{"formula": "LiAg₃", "sg": "I4/mmm", "case": "+1% biaxial strain in the (001) plane", "xc": "DFT (PBEsol)", "density of states within about 0.2 eV of the Fermi level [states/eV per atom]": 0.290, "mean Fermi velocity [10⁵ m/s]": 10.81, "energy relative to the unstrained cell [meV/atom]": 0.836, "mean in-plane stress, positive in tension [GPa]": 0.750}
{"formula": "Si₂CGe", "sg": "P4̄m2", "case": "+1% biaxial strain in the (001) plane", "xc": "GFN1-xTB (tight binding)", "density of states within about 0.2 eV of the Fermi level [states/eV per atom]": 0.086, "energy relative to the unstrained cell [meV/atom]": 1.956, "mean in-plane stress, positive in tension [GPa]": 2.011}
{"formula": "ordered Ta₀.₅Nb₀.₅C", "sg": "P4/mmm", "case": "+1% biaxial strain in the (110) plane", "xc": "DFT (r2SCAN)", "density of states within about 0.2 eV of the Fermi level [states/eV per atom]": 0.325, "mean Fermi velocity [10⁵ m/s]": 8.957}
{"formula": "VCoB₂", "sg": "I4̄m2", "xc": "rev-vdW-DF2", "density of states within about 0.2 eV of the Fermi level [states/eV per atom]": 0.494}
{"formula": "SnTiN2", "sg": "R-3m", "case": "at 5 GPa", "xc": "DFT (PBEsol)", "density of states within about 0.2 eV of the Fermi level [states/eV per atom]": 0.173, "mean Fermi velocity [10⁵ m/s]": 2.806}
{"formula": "Ga₂SbF", "sg": "P6̄m2", "xc": "r²SCAN+rVV10", "density of states within about 0.2 eV of the Fermi level [states/eV per atom]": 0.192}
{"formula": "ordered GeS₁.₅Se₀.₅", "sg": "P3m1", "xc": "LDA (VWN)", "density of states within about 0.2 eV of the Fermi level [states/eV per atom]": 0.183}
{"formula": "BaK₃", "sg": "Fm3̄m", "xc": "PW91", "density of states within about 0.2 eV of the Fermi level [states/eV per atom]": 1.203}
{"formula": "TaNb₂N₃", "sg": "P6̄m2", "case": "+0.75% biaxial strain in the (0001) plane", "xc": "DFT (LDA)", "density of states within about 0.2 eV of the Fermi level [states/eV per atom]": 0.107, "energy relative to the unstrained cell [meV/atom]": 2.911, "mean in-plane stress, positive in tension [GPa]": 5.893}
{"formula": "ZrMoN2", "sg": "P-3m1", "case": "+3% biaxial strain in the (11-20) plane", "xc": "DFT (LDA)", "density of states within about 0.2 eV of the Fermi level [states/eV per atom]": 0.294, "energy relative to the unstrained cell [meV/atom]": 38.16, "mean in-plane stress, positive in tension [GPa]": 18.74}
{"formula": "ZrMoRuAu", "sg": "F4̄3m", "case": "at 2 GPa", "xc": "DFT (PBE)", "density of states within about 0.2 eV of the Fermi level [states/eV per atom]": 1.276, "mean Fermi velocity [10⁵ m/s]": 2.146}
{"formula": "TiWRu₂", "sg": "P4/mmm", "xc": "revPBE", "density of states within about 0.2 eV of the Fermi level [states/eV per atom]": 0.683, "mean Fermi velocity [10⁵ m/s]": 4.766}
{"formula": "AlSn", "sg": "P6₃/mmc", "case": "on the lattice of GaSn", "xc": "DFT (PBE)", "density of states within about 0.2 eV of the Fermi level [states/eV per atom]": 0.484, "mean Fermi velocity [10⁵ m/s]": 10.17}
{"formula": "MnS (manganese(II) sulfide)", "sg": "P6₃/mmc", "case": "-0.8% uniaxial strain along [11-20]", "xc": "DFT (PBE)", "remark": "doubtful", "density of states within about 0.2 eV of the Fermi level [states/eV per atom]": 0.093}
{"formula": "WTe₂ (tungsten ditelluride)", "case": "two-dimensional (2D) nanosheet", "xc": "DFT (r2SCAN)", "density of states within about 0.2 eV of the Fermi level [states/eV per atom]": 0.128}
{"formula": "LiZr₂S₄", "sg": "C2/m", "case": "-2.4% biaxial strain in the (100) plane", "xc": "DFT (r2SCAN)", "density of states within about 0.2 eV of the Fermi level [states/eV per atom]": 0.298, "energy relative to the unstrained cell [meV/atom]": 13.20, "mean in-plane stress, positive in tension [GPa]": -4.423}
{"formula": "RhCuAl₄", "sg": "P4/mmm", "case": "at 5 GPa", "xc": "DFT (PBEsol)", "density of states within about 0.2 eV of the Fermi level [states/eV per atom]": 0.449}
{"formula": "FeMnB", "sg": "Fmmm", "xc": "DFT (PBE)", "density of states within about 0.2 eV of the Fermi level [states/eV per atom]": 0.955, "spin polarisation near the Fermi level [%]": 13.55, "largest spin moment on one atom [μB]": 1.863}
{"formula": "InBP₂", "sg": "P4̄m2", "xc": "PBEsol+D3(BJ)", "remark": "doubtful", "density of states within about 0.2 eV of the Fermi level [states/eV per atom]": 0.033}
{"formula": "CoAg₂Cu₂", "sg": "R3m", "case": "+1.5% biaxial strain in the (0001) plane, other dimensions held", "xc": "DFT (PBEsol)", "density of states within about 0.2 eV of the Fermi level [states/eV per atom]": 0.638, "spin polarisation near the Fermi level [%]": -52.88, "largest spin moment on one atom [μB]": 1.688, "mean in-plane stress, positive in tension [GPa]": 4.870}
{"formula": "ZrTaNbSi₆", "sg": "P2", "xc": "DFT (PBEsol)", "density of states within about 0.2 eV of the Fermi level [states/eV per atom]": 0.223}
{"formula": "BaCuGaH₆", "sg": "F4̄3m", "case": "on the lattice of BaCuAlH6", "xc": "DFT (PBEsol)", "density of states within about 0.2 eV of the Fermi level [states/eV per atom]": 0.126}
{"formula": "LuVMo₂", "sg": "P2/m", "case": "on the lattice of ScVMo2", "xc": "DFT (PBEsol)", "density of states within about 0.2 eV of the Fermi level [states/eV per atom]": 0.969, "mean Fermi velocity [10⁵ m/s]": 4.006}
{"formula": "δ′-dititanium nitride", "xc": "DFT (PBEsol)", "density of states within about 0.2 eV of the Fermi level [states/eV per atom]": 0.431}
{"formula": "CsAgF3 perovskite", "sg": "I4/mcm", "case": "+1.5% uniaxial strain along [110]", "xc": "DFT (PBE)", "density of states within about 0.2 eV of the Fermi level [states/eV per atom]": 0.207, "energy relative to the unstrained cell [meV/atom]": -0.147, "uniaxial stress, positive in tension [GPa]": -0.035}
{"formula": "ordered Cd₀.₅Hg₀.₅O", "sg": "P4/mmm", "case": "+0.75% uniaxial strain along [100]", "xc": "DFT (PBEsol)", "density of states within about 0.2 eV of the Fermi level [states/eV per atom]": 0.170, "mean Fermi velocity [10⁵ m/s]": 3.655, "energy relative to the unstrained cell [meV/atom]": 0.188, "uniaxial stress, positive in tension [GPa]": 0.629}
{"formula": "TaHfC₂", "sg": "P4/mmm", "xc": "DFT (LDA)", "density of states within about 0.2 eV of the Fermi level [states/eV per atom]": 0.267, "mean Fermi velocity [10⁵ m/s]": 7.867}
{"formula": "TaVSe2", "sg": "R-3m", "xc": "DFT (PBE)", "remark": "doubtful", "density of states within about 0.2 eV of the Fermi level [states/eV per atom]": 1.120, "mean Fermi velocity [10⁵ m/s]": 3.297}
{"formula": "Na₂ZnSiSe₄", "sg": "P3̄m1", "case": "on the lattice of Ag2ZnSiSe4", "xc": "DFT (LDA)", "remark": "doubtful", "density of states within about 0.2 eV of the Fermi level [states/eV per atom]": 0.430}
{"formula": "AgCuAl₃", "sg": "Cm", "case": "+0.8% uniaxial strain along [100]", "xc": "DFT (LDA)", "density of states within about 0.2 eV of the Fermi level [states/eV per atom]": 0.310, "energy relative to the unstrained cell [meV/atom]": 0.330, "uniaxial stress, positive in tension [GPa]": 0.881}
{"formula": "TiMo7", "sg": "C2/m", "xc": "DFT (r2SCAN)", "density of states within about 0.2 eV of the Fermi level [states/eV per atom]": 0.470}
{"formula": "HfNbO₄", "sg": "P4̄m2", "case": "+1.5% uniaxial strain along [100], other dimensions held", "xc": "BLYP", "density of states within about 0.2 eV of the Fermi level [states/eV per atom]": 0.683, "energy relative to the unstrained cell [meV/atom]": 2.853, "uniaxial stress, positive in tension [GPa]": 5.095}